Calculated properties

Crystal  Symmetry  System  Method  Remark  Result  measured
ZnHgO2  C222  -  HISS  -  calculated minimum direct band gap 0.990 eV  -
HgZnS2  P-4m2  -  HSE06  -  calculated band-gap energy 1.39 eV  -
Zn4MgSeTe4  Imm2  uniaxially strained by +1.2% along [001]  r²SCAN  -  V/N 28.4 Å^3/atom  -
YMg2  Fd-3m  -  LDA  -  DOS near E_F (about ±0.2 eV) 1.183 states/eV per atom  -
IrCoRu2Mo2Si6  Fmm2  +1.2% [010]/[001] shear strain  BEEF-vdW  -  DOS near E_F (about ±0.4 eV) 0.462 states/eV per atom; energy relative to the unstrained structure 0.144 meV atom⁻¹; stress in shear 0.253 GPa  -
ZnTe  F-43m  +3% shear strain between [001] and [110]  PBEsol+U  doubtful  average high-frequency dielectric constant 8.865; polarization-averaged long-wavelength refractive index 2.977  unstrained ZnTe (F-43m): electronic permittivity = 7.3 (optical dielectric constant); unstrained ZnTe (zincblende, F-43m): refractive index = 2.7 (300 K)
Ga2Co2Ge  P-3m1  -  r2SCAN+rVV10  -  V/N 13.2 Å^3/atom  -
ZnCuAgSiSe4  I-4  -  PET-MAD-S 1.6 (machine-learned potential)  -  lowest zone-centre optic mode frequency (negative when imaginary) 46.41 cm^-1  -
Ba2N2F  C2/c  -  rev-vdW-DF2  -  calculated band-gap energy 0.00 eV  -
AlTa5  Cmmm  -  PBEsol  -  V/N 17.3 Å^3/atom  -
NiCu4  C2/m  -  HISS  -  DOS near E_F (about ±0.4 eV) 0.292 states/eV per atom  -
Ga3InSbAs3  Pm  -  HISS  -  calculated band-gap energy 0.98 eV  -
IrNbSi  F-43m  -  PBEsol  -  bulk modulus 220 GPa  -
Al4Si  I4/m  -  BLYP  -  V/N 17.1 Å^3/atom  -
In3Al3Ru4Mn2  I4/mmm  cell parameters taken from Mn2Fe4Al3In3  PBEsol+DMFT  -  calculated band-gap energy 0.00 eV  -
ZnAg5  Pmmm  -  r²SCAN  without LO-TO splitting  highest-frequency Γ mode without LO–TO splitting 164 cm^-1  -
SnAu4Sc  P6/mmm  -  PBEsol  -  lowest zone-centre optic mode frequency (negative when imaginary) -25.31 cm^-1  -
GaIn2B6  R-3m  -  r2SCAN+rVV10  -  V/N 10.9 Å^3/atom  -
AgCsF2  R-3m  cell parameters taken from RbAgF2  r²SCAN  without LO-TO splitting  highest-frequency Γ mode without LO–TO splitting 537 cm^-1  -
Zr2BTe  P63/mmc  -  PET-MAD-S 1.6 (machine-learned potential)  -  ΔH_f -1.00 eV/atom  -
CaKSb  P4/nmm  -  MVS  -  median optical excitation energy 4.292 eV  -
Ga4InAs5  I-4  -  PBEsol  -  lowest zone-centre optic mode frequency (negative when imaginary) 75.12 cm^-1; direction-averaged lattice contribution to the thermal conductivity at room temperature 18.45 W/mK; κ_L (⊥ c, 300 K) 18.37 W/mK; lattice thermal conductivity parallel to c (300 K) 18.60 W/mK; κ_l,avg (300 K, no isotope scattering) 18.57 W/mK  -
MgSr4S5  I4/mmm  -  r²SCAN  -  electron band mass 0.46 m_0  -
CaBaO2  P63/mmc  -  r2SCAN+D3(BJ)-ATM  -  static k value 17.5  -